Q: What does SOGGA give for the W_Mo defect in Nb₂MoSi₂ [P4/mbm] (1 of 6 replaced)?
A: The substitution energy is 0.27 eV.

Task: estimate the HSE06 result for the Ag_Zn defect in Au₇Zn [Fm3̄m] (1 of 4 replaced).
Answer: substitution energy 0.41 eV

Q: What does SevenNet-0 (machine-learned potential) give for the Zn_Co defect in ScCoSn₄ [Fmmm] (1 of 4 replaced)?
A: The substitution energy is 0.52 eV.

Q: What does PET-MAD-S 1.6 (machine-learned potential) give for the Zn_Ga defect in Zr₂GaSb₃ [P4̄m2] (1 of 4 replaced)?
A: The substitution energy is 0.33 eV.

Task: estimate the LDA result for the Ge_B defect in GaBNP [Pmc2₁] (1 of 8 replaced) (remark: doubtful: it includes the strain energy of another functional's geometry).
Answer: substitution energy 1.86 eV

Task: estimate the PBEsol result for the Ca_Sc defect in Sc₂CrSbO₈ [Cmmm] (1 of 8 replaced).
Answer: substitution energy 3.68 eV

Task: estimate the LDA result for the Al_Si defect (3-fold site) in Sc₃Cu₄Si₄ [C2/m] (1 of 12 replaced) (remark: doubtful: it includes the strain energy of another functional's geometry).
Answer: substitution energy 1.07 eV

Q: What does PBEsol give for the Br_Se defect in HgGa₄As₄Se [R3m] (1 of 4 replaced) (remark: doubtful)?
A: The substitution energy is 0.11 eV.

Task: estimate the r2SCAN result for the Br_S defect (4-fold site) in BaCo₂S₃ [Cmcm] (1 of 12 replaced).
Answer: substitution energy 0.70 eV

Task: estimate the HSE06 result for Ti substituting for Ru in RuH [Fm-3m] (1 in 16).
Answer: substitution energy -2.70 eV

Q: What does PBEsol give for the Hf_Nb defect (next to 7 Mo and 1 Nb) in Nb₉Mo₇ [Pm3̄m] (1 of 18 replaced)?
A: The substitution energy is 0.28 eV.

Task: estimate the LDA result for Hf substituting for Au in β-Ti3Au [Pm-3n] (1 in 8) (remark: doubtful: it includes the strain energy of another functional's geometry).
Answer: substitution energy 2.62 eV

Task: estimate the PBEsol result for Ti substituting for Y in Y2Si2O7 [P21/m] (1 in 8).
Answer: substitution energy 3.52 eV

Q: What does HSE06 give for the Ga_Te defect in InSiTe₃ [P3̄1m] (1 of 18 replaced) (remark: doubtful: it includes the strain energy of another functional's geometry)?
A: The substitution energy is 1.91 eV.

Task: estimate the PBEsol result for Zn substituting for Cd (site 4 of 4) in Cd4HgSeTe4 [Cm] (1 in 12).
Answer: substitution energy -0.03 eV

Q: What does HSE06 give for the Cd_Ga defect in YPd₅Ga [P4/mmm] (1 of 4 replaced)?
A: The substitution energy is 2.05 eV.

Task: estimate the BEEF-vdW result for Mn substituting for Ta in Ta2V3Ni [R-3m] (1 in 8) (remark: doubtful: it includes the strain energy of another functional's geometry).
Answer: substitution energy 0.91 eV

Task: estimate the r2SCAN-L result for the Hf_Ti defect in ZrTiCu [P4/nmm] (1 of 8 replaced) (remark: doubtful: it includes the strain energy of another functional's geometry).
Answer: substitution energy -0.02 eV

Task: estimate the r2SCAN result for the Ru_Fe defect (14-fold site) in ZrFe₃Ge₂ [P6₃/mmc] (1 of 18 replaced).
Answer: substitution energy 0.45 eV

Q: What does BLYP give for the Pb_Fe defect in α′-CoFe (1 of 16 replaced) (remark: doubtful: it includes the strain energy of another functional's geometry)?
A: The substitution energy is 2.37 eV.

Task: estimate the HSE06 result for the Bi_Sn defect (site 1 of 3) in PdSn₅ [Fmmm] (1 of 20 replaced).
Answer: substitution energy -0.06 eV

Q: What does r2SCAN give for the Nb_Ti defect in L12 TiRh₃ (1 of 8 replaced)?
A: The substitution energy is 0.30 eV.

Q: What does r2SCAN give for Al substituting for Ti in ZrTiSeTe3 [Pm] (1 in 4) (remark: doubtful: it includes the strain energy of another functional's geometry)?
A: The substitution energy is 1.74 eV.

Task: estimate the rSCAN result for the Mn_Mg defect in ilmenite-type MgGeO₃ [R3̄] (1 of 8 replaced) (remark: doubtful: it includes the strain energy of another functional's geometry).
Answer: substitution energy 2.45 eV